First-principles data

zinc-blende ZnSe in F$\bar{4}$3m, No. 216 (+2% biaxial strain in the (001) plane) was studied in GGA-PBE, where its strain energy E$_{s}$ equals 4.012 meV per atom and its avg. in-plane stress (+ = tension) equals 1.388 GPa.